First-principles data

We ran r²SCAN on hexagonal calcium monoaluminate [P6₃mc] and found that its electronic permittivity is 2.18, its lowest optical vibration at Γ is 82 cm⁻¹ and its highest vibration at Γ, with the longitudinal shift is 1161 cm⁻¹.
When rhombohedral ScNb₃O₆ [R3̄] is calculated with PBEsol+U, on the structure from r2SCAN, the electronic permittivity is 8.96.